First-principles data

r2SCAN gives tetragonal LiTiPtGa in P4/nmm, No. 129 a 589 nm reflectivity of 53.62 %, an index of refraction at 589 nm of 3.414, an extinction coefficient κ (λ = 589 nm) of 3.156, an index of refraction at 193 nm of 1.362 and an extinction coefficient κ (λ = 193 nm) of 2.390.
PBEsol gives tetragonal Fr₂PtF₅ in P4/mmm, No. 123 (remark: doubtful: the k-mesh, or the interpolation on it, may be too coarse) a 589 nm reflectivity of 0.394 %, an index of refraction at 589 nm of 0.895 and an extinction coefficient κ (λ = 589 nm) of 0.056.
r2SCAN gives rhombohedral PdCu₂Zn₂ in R3̄m, No. 166 (at the lattice parameters of PdAu₂Zn₂) a 589 nm reflectivity of 67.34 %, an index of refraction at 589 nm of 1.299, an extinction coefficient κ (λ = 589 nm) of 3.260, an index of refraction at 193 nm of 1.118 and an extinction coefficient κ (λ = 193 nm) of 1.635.
HSE06+BSE predicts that HP-clinoenstatite magnesium metasilicate ((100) biaxial strain, ε = +2%) has a 589 nm reflectivity of 7.490 % and an index of refraction at 589 nm of 1.754. Measurements on unstrained MgSiO3 (clinoenstatite, P21/c) find a refractive index of 1.66 (at 589 nm).
r2SCAN predicts that trigonal In₃AlP₂Sb₂ in P3m1, No. 156 ((101̄0) biaxial strain, ε = +1%) has a 589 nm reflectivity of 36.17 %, an index of refraction at 589 nm of 3.953, an index of refraction at 193 nm of 1.111 and an extinction coefficient κ (λ = 193 nm) of 2.341.
PBEsol gives trigonal In₃Al₃As₅Sb in P3m1, No. 156 (at the lattice parameters of In₃Al₃P₅Sb) a 589 nm reflectivity of 37.18 %, an index of refraction at 589 nm of 4.064, an extinction coefficient κ (λ = 589 nm) of 0.483, an index of refraction at 193 nm of 1.076 and an extinction coefficient κ (λ = 193 nm) of 2.564.
r2SCAN gives TiAlTa2O8 in P2 a 589 nm reflectivity of 12.11 %, an index of refraction at 589 nm of 1.986, an extinction coefficient κ (λ = 589 nm) of 0.349, an index of refraction at 193 nm of 2.158 and an extinction coefficient κ (λ = 193 nm) of 1.458.
r2SCAN gives orthorhombic AgAuIn₈ in C222, No. 21 a 589 nm reflectivity of 84.16 %, an index of refraction at 589 nm of 1.514, an extinction coefficient κ (λ = 589 nm) of 5.647, an index of refraction at 193 nm of 0.473 and an extinction coefficient κ (λ = 193 nm) of 1.692.
r2SCAN predicts that PbNiBiF in P4/nmm (+0.75% uniaxial strain along [001]) has a 589 nm reflectivity of 47.96 %, an index of refraction at 589 nm of 3.099, an extinction coefficient κ (λ = 589 nm) of 2.650, an index of refraction at 193 nm of 1.000 and an extinction coefficient κ (λ = 193 nm) of 1.774.
r2SCAN gives orthorhombic HfGaB₄ in Immm, No. 71 a 589 nm reflectivity of 53.40 %, an index of refraction at 589 nm of 3.199, an extinction coefficient κ (λ = 589 nm) of 3.134, an index of refraction at 193 nm of 1.667 and an extinction coefficient κ (λ = 193 nm) of 2.344.
r2SCAN predicts that orthorhombic Pd₂AuSn in Pmmm, No. 47 has a 589 nm reflectivity of 59.23 %, an index of refraction at 589 nm of 2.615, an extinction coefficient κ (λ = 589 nm) of 3.548 and an extinction coefficient κ (λ = 193 nm) of 1.862.
SOGGA11 gives tetragonal Mo₃Al₂ in P4/mbm, No. 127 a 589 nm reflectivity of 50.40 %, an index of refraction at 589 nm of 4.162, an extinction coefficient κ (λ = 589 nm) of 2.630, an index of refraction at 193 nm of 1.636 and an extinction coefficient κ (λ = 193 nm) of 1.600.
r2SCAN gives Cr4NiGaC2 in P-6m2 (-0.75% uniaxial strain along [11-20]) a 589 nm reflectivity of 58.50 %, an index of refraction at 589 nm of 3.353, an extinction coefficient κ (λ = 589 nm) of 3.656, an index of refraction at 193 nm of 1.911 and an extinction coefficient κ (λ = 193 nm) of 2.918.
OFR2 gives orthorhombic Mo₃PtB₄ in Pmmm, No. 47 (+1.5% [100] uniaxial strain) a 589 nm reflectivity of 60.80 %, an index of refraction at 589 nm of 3.244, an extinction coefficient κ (λ = 589 nm) of 3.884, an index of refraction at 193 nm of 2.030 and an extinction coefficient κ (λ = 193 nm) of 2.314.
PBEsol gives rhombohedral La₆IrO₁₂ in R3̄, No. 148 ((0001) biaxial strain, ε = +3%) (remark: doubtful: two programs disagree under PBEsol) a 589 nm reflectivity of 19.39 % and an extinction coefficient κ (λ = 589 nm) of 0.958.
PBEsol gives monoclinic SnAsTe₃ in P2₁/m, No. 11 a 589 nm reflectivity of 60.46 %, an index of refraction at 589 nm of 4.410, an extinction coefficient κ (λ = 589 nm) of 3.918, an index of refraction at 193 nm of 0.846 and an extinction coefficient κ (λ = 193 nm) of 2.026.
AM05 predicts that hexagonal La₂PdAs₂ in P6₃/mmc, No. 194 has a 589 nm reflectivity of 40.52 %, an index of refraction at 589 nm of 3.554, an extinction coefficient κ (λ = 589 nm) of 1.778, an index of refraction at 193 nm of 1.570 and an extinction coefficient κ (λ = 193 nm) of 2.241.
r2SCAN gives orthorhombic ZrNbCN in Pmma, No. 51 (+1% (001) biaxial strain, out-of-plane dimension fixed) a 589 nm reflectivity of 40.01 %, an index of refraction at 589 nm of 2.351, an extinction coefficient κ (λ = 589 nm) of 2.108, an index of refraction at 193 nm of 2.247 and an extinction coefficient κ (λ = 193 nm) of 2.317.
rev-vdW-DF2 predicts that Hf3SnSe8 in R-3m has a 589 nm reflectivity of 34.69 %, an index of refraction at 589 nm of 2.999, an extinction coefficient κ (λ = 589 nm) of 1.541, an index of refraction at 193 nm of 1.780 and an extinction coefficient κ (λ = 193 nm) of 2.204.
PBEsol predicts that trigonal Cu₂C₂N₂SeO in P3m1, No. 156 has a 589 nm reflectivity of 16.60 %, an index of refraction at 589 nm of 2.374, an extinction coefficient κ (λ = 589 nm) of 0.057, an index of refraction at 193 nm of 1.734 and an extinction coefficient κ (λ = 193 nm) of 0.687.
PBEsol predicts that monoclinic Sr₂LuInTe₄ in P2/m, No. 10 (pressure: 2 GPa) has a 589 nm reflectivity of 34.09 %, an index of refraction at 589 nm of 3.554, an extinction coefficient κ (λ = 589 nm) of 0.910, an index of refraction at 193 nm of 1.168 and an extinction coefficient κ (λ = 193 nm) of 2.124.
r2SCAN+D3(BJ) gives tetragonal Ni₅AlSe₂ in I4/mmm, No. 139 ((001) biaxial strain, ε = +0.75%) a 589 nm reflectivity of 57.74 %, an index of refraction at 589 nm of 2.753, an extinction coefficient κ (λ = 589 nm) of 3.461, an index of refraction at 193 nm of 1.682 and an extinction coefficient κ (λ = 193 nm) of 1.544.
PBEsol gives monoclinic Ag₂HgSnS₂Se₂ in C2, No. 5 a 589 nm reflectivity of 27.59 %, an index of refraction at 589 nm of 2.792, an extinction coefficient κ (λ = 589 nm) of 1.022, an index of refraction at 193 nm of 1.944 and an extinction coefficient κ (λ = 193 nm) of 1.795.
PBEsol gives monoclinic PdAuAg₂Si₆ in P2, No. 3 a 589 nm reflectivity of 67.36 %, an index of refraction at 589 nm of 3.249, an extinction coefficient κ (λ = 589 nm) of 4.665, an index of refraction at 193 nm of 0.963 and an extinction coefficient κ (λ = 193 nm) of 2.178.
mBJ predicts that monoclinic Sn₃GeTe₄ in P2/c, No. 13 (-3% [001] uniaxial strain) has a 589 nm reflectivity of 71.50 %, an index of refraction at 589 nm of 3.487, an extinction coefficient κ (λ = 589 nm) of 5.367, an index of refraction at 193 nm of 1.356 and an extinction coefficient κ (λ = 193 nm) of 1.794.
MS2 predicts that tetragonal AgNbWO₆ in P4̄2₁m, No. 113 has a 589 nm reflectivity of 21.66 %, an index of refraction at 589 nm of 2.741, an extinction coefficient κ (λ = 589 nm) of 0.000, an index of refraction at 193 nm of 1.602 and an extinction coefficient κ (λ = 193 nm) of 1.127.
r2SCAN predicts that T′-lanthanum copper oxide (shear strain of +5.4% between the [001] and [110] directions) has a 589 nm reflectivity of 7.578 %, an index of refraction at 589 nm of 1.712, an extinction coefficient κ (λ = 589 nm) of 0.233, an index of refraction at 193 nm of 2.394 and an extinction coefficient κ (λ = 193 nm) of 1.003.
PBEsol predicts that orthorhombic CaIrPd in Imma, No. 74 has a 589 nm reflectivity of 61.79 %, an index of refraction at 589 nm of 2.535, an extinction coefficient κ (λ = 589 nm) of 3.747, an index of refraction at 193 nm of 1.430 and an extinction coefficient κ (λ = 193 nm) of 1.609.
r2SCAN gives tetragonal AgPt₄Zn₃ in I4/mmm, No. 139 (at the lattice parameters of MgPt₄Zn₃) a 589 nm reflectivity of 56.09 %, an index of refraction at 589 nm of 2.527, an extinction coefficient κ (λ = 589 nm) of 3.253, an index of refraction at 193 nm of 1.699 and an extinction coefficient κ (λ = 193 nm) of 1.607.
GAM gives tetragonal TaWCo₆ in I4mm, No. 107 a 589 nm reflectivity of 65.65 %, an index of refraction at 589 nm of 4.355, an extinction coefficient κ (λ = 589 nm) of 4.694, an index of refraction at 193 nm of 0.977 and an extinction coefficient κ (λ = 193 nm) of 2.371.
LDA predicts that tetragonal ZrAg₅ in P4/mmm, No. 123 has a 589 nm reflectivity of 73.66 %, an index of refraction at 589 nm of 1.482, an extinction coefficient κ (λ = 589 nm) of 4.043, an index of refraction at 193 nm of 1.029 and an extinction coefficient κ (λ = 193 nm) of 1.546.
PBEsol gives PdIn2F5 in P4/mmm (remark: doubtful: the k-mesh, or the interpolation on it, may be too coarse) a 589 nm reflectivity of 5.576 %, an index of refraction at 589 nm of 1.613 and an extinction coefficient κ (λ = 589 nm) of 0.069.